Calculated properties

bare Ru(0001), C atom (bonded to 3 H and C; C-C 1.50 Å; one of 3 alike) of intact adsorbed Si(OEt)4, coverage 0.99 per nm² / r2SCAN ΔSCF on r2SCAN+rVV10 geometries (remark: not checked against measurements) / initial-state part of the C 1s shift (relative to C bonded to 3 H and C in gaseous Si(OEt)4, after adding the adsorbate-free surface's work function) 2.05 eV
TiN(111) with a mixed O/OH termination (O:OH = 2:1) filling all sites of the next N layer, C atom (bonded to 2 H, C and Al; one of 3 alike) of intact adsorbed AlEt3, surface concentration Γ = 1.08 nm⁻² / r2SCAN ΔSCF on r2SCAN+rVV10 geometries (remark: not checked against measurements; an idealized termination) / initial-state part of the C 1s shift (relative to C bonded to 2 H, C and Al in gaseous AlEt3, after adding the adsorbate-free surface's work function) -0.88 eV
O-covered Mo(110) (0.50 ML, threefold sites, 2×1), C atom (in C4H10AlO; bonded to 3 H and C; one of 2 alike) of reacted AlMe2(OiPr) (split into C4H10AlO (on Mo and O) and CH3 (on Mo)), surface concentration Γ = 0.89 nm⁻² / r2SCAN ΔSCF on r2SCAN+rVV10 geometries (remark: not checked against measurements; other products may be lower) / initial-state part of the C 1s shift (relative to C bonded to 3 H and C in gaseous AlMe2(OiPr), after adding the adsorbate-free surface's work function) 1.43 eV
bare Si(100), with buckled dimers (p(2×2)), C atom (bonded to O and Cr; one of 5 alike) of intact adsorbed Cr(CO)6, coverage 0.85 per nm² / r2SCAN ΔSCF on r2SCAN+rVV10 geometries (remark: not checked against measurements) / initial-state part of the C 1s shift (relative to C bonded to O and Cr in gaseous Cr(CO)6) 0.08 eV